Formula	Symmetry	Case	Method	Remark	Result
4H-silicon carbide	P6₃mc, No. 186	Sc–H defect pair (Sc_Si–Hᵢ), 4H host, defect of charge -2 at the Si site having 4 C atoms between 1.88 and 1.89 Å away	r2SCAN meta-GGA	-	Bader charge of one C atom 3.5 Å from the defect center -2.73 e; Bader charge of one Si atom 3.9 Å from the defect center 2.73 e; Bader charge of one C atom 4.2 Å from the defect center -2.73 e
bare Si(111), with adatoms and rest atoms (2×2)	-	C atom (bonded to 3 H and Si; C-Si 1.85 Å; one of 2 alike) of intact adsorbed SiMe3(NMe2), coverage 0.65 per nm²	r2SCAN on r2SCAN+rVV10 geometries	the real surface's full reconstruction is left out	Bader effective charge of carbon in the ground state -0.79 e; Bader atomic charge q(C) in the core-hole final state, hole charge counted -1.45 e; core-hole-induced increase in the adsorbate's Bader electron count (overestimates CT) 0.12
amorphous HfO2 with 6.7 F per nm²	-	C atom (bonded to H and 3 F) of intact adsorbed CHF3, coverage 0.84 per nm²	r2SCAN on r2SCAN+rVV10 geometries	one small patch, and a learned potential made the glass; the surface is metastable, as it has a lower form	Bader effective charge of carbon in the ground state 1.79 e
clean p(2×2)-reconstructed Si₀.₅Ge₀.₅(100) surface with asymmetric dimers	-	C atom (in C4H10AlO; bonded to H, O and 2 C) of reacted AlMe2(OiPr) (split into C4H10AlO (on Ge and Si) and CH3 (on Si)), surface coverage 0.82 nm⁻²	r2SCAN on r2SCAN+rVV10 geometries	one random arrangement of the alloy; other products may be lower; less sure, as electrons probably drifted into a level that the hole pulls down	Bader atomic charge q(C) in the core-hole final state, hole charge counted -0.64 e; core-hole-induced increase in the adsorbate's Bader electron count (overestimates CT) 0.28
bare α-Al2O3(0001)	-	C atom (bonded to H and C, and to Al of the surface) of intact adsorbed C2H2, coverage 0.73 per nm²	r2SCAN on r2SCAN+rVV10 geometries	-	Bader effective charge of carbon in the ground state -0.37 e; Bader atomic charge q(C) in the core-hole final state, hole charge counted -1.45 e; core-hole-induced increase in the adsorbate's Bader electron count (overestimates CT) 0.30
bare Ru(0001)	-	C atom (in C14H18Ru; bonded to 3 H and C; one of 2 alike) of reacted Ru(EtCp)2 (rearranged), coverage 0.99 per nm²	r2SCAN on r2SCAN+rVV10 geometries	other products may be lower; the hole is probably overscreened in this small cell; a charge-transfer final state, so the main line may lie higher	Bader atomic charge q(C) in the core-hole final state, hole charge counted -1.12 e; core-hole-induced increase in the adsorbate's Bader electron count (overestimates CT) 0.73
AlN(0001), with three F for every four top Al atoms	-	C atom (bonded to 2 H, C and Zn, and to Al of the surface; C-C 1.57 Å, C-Zn 1.96 Å, C-surface Al 2.20 Å) of intact adsorbed ZnEt2, coverage 1.00 per nm²	r2SCAN on r2SCAN+rVV10 geometries	the slab has an unscreened polarization field; at best metastable, as a reacted form is lower; a bond of the surface opens	Bader effective charge of carbon in the ground state -0.73 e; Bader atomic charge q(C) in the core-hole final state, hole charge counted -1.38 e; core-hole-induced increase in the adsorbate's Bader electron count (overestimates CT) 0.20
fluorinated anatase TiO₂(101), with 5.2 terminal F and 5.2 bridging F per nm²	-	C atom (bonded to O and 2 C; one of 2 alike) of intact adsorbed acetylacetone (enol), surface coverage 0.86 nm⁻²	r2SCAN on r2SCAN+rVV10 geometries	a bond of the surface opens	Bader effective charge of carbon in the ground state 0.75 e; Bader atomic charge q(C) in the core-hole final state, hole charge counted -0.27 e; core-hole-induced increase in the adsorbate's Bader electron count (overestimates CT) 0.18; range of initial-state C 1s core-level shifts among like atoms (max − min) 0.07 eV